Calculated properties

compound & space group & case & functional & remark & E_surf [J/m²] \\
\hline
C54 titanium digermanide (110) surface & - & 8.6 Å thick film & PBEsol & - & 1.8 \\
Y2RhGa3 & P63/mmc & (10-10) surface, 14.2 Å film & PET-OMAD-S (machine-learned potential) & - & 1.1 \\
Sc5Ir4Pd & P4/mmm & (110) surface, 4.5 Å film & PET-OMAD-S (machine-learned potential) & - & 1.7 \\
Ru2O5 (001) surface & C2/m & 9.7 Å thick film & PBEsol & - & 0.8 \\
TaNbMoP3 & Cm & (010) surface, 8.2 Å film & r2SCAN+SOC & doubtful: it includes the strain energy of another functional's geometry & 2.5 \\
Al5Cu2Ni2Ru (110) surface & P4/mmm & 8.4 Å thick film & HSE06 & doubtful: it includes the strain energy of another functional's geometry & 1.6 \\
CuMg2Ca2 (11-20) surface & R-3m & 10.4 Å thick film & SevenNet-0 (machine-learned potential) & - & 0.4 \\
BiSnGa (110) surface & I4mm & 12.2 Å thick film & r2SCAN & - & 0.3 \\
NiCo2Ir (11-20) surface & P-6m2 & 7.8 Å thick film & LDA & doubtful: it includes the strain energy of another functional's geometry & 3.3 \\
HgCd2SSe2 (11-20) surface & P3m1 & 6.4 Å thick film & LDA & - & 0.4 \\
IrPTe & Pca21 & (010) surface, 12.1 Å film & PET-OMAD-S (machine-learned potential) & - & 0.8 \\
SnCdAsSb (11-20) surface & R3m & 8.9 Å thick film & r2SCAN+SOC & doubtful: it includes the strain energy of another functional's geometry & 0.5 \\
CsNaHgTe2 & I-4m2 & (100) surface, 9.5 Å film & HSE06 & - & 0.2 \\
Cd2SnGeP4 & I-4 & (100) surface, 5.8 Å film & PET-MAD-S 1.6 (machine-learned potential) & - & 0.7 \\
PbLa (001) surface & I41/amd & 22.1 Å thick film & r2SCAN & - & 0.5 \\
AlNi2Mg (110) surface & P4/mmm & 4.1 Å thick film & MACE-MPA-0 (machine-learned potential) & - & 1.4 \\
ordered PbS0.5Se0.5 (100) surface & P4/nmm & 13.0 Å thick film & r2SCAN+SOC & - & 0.2 \\
CsHg2GaSe4 & I222 & (010) surface, 12.4 Å film & MS0 & doubtful: it includes the strain energy of another functional's geometry & 0.1 \\
InCuSrSe3 (010) surface & P21/m & 4.0 Å thick film & r2SCAN & - & 0.3 \\
α-sodium antimony disulfide (001) surface & - & 5.7 Å thick film & PBEsol & - & 0.2 \\
K3OBr (100) surface & P4/mbm & 7.3 Å thick film & HSE06 & - & 0.2 \\
Ga3B2NP4 & R3m & (11-20) surface, 3.4 Å film & MACE-MPA-0 (machine-learned potential) & - & 0.5 \\
AlGa3N2P2 (11-20) surface & R3m & 3.5 Å thick film & PBEsol & - & 0.5 \\
Zn5Ag4 (100) surface & I4/mmm & 12.4 Å thick film & r2SCAN+SOC & doubtful: it includes the strain energy of another functional's geometry & 1.1 \\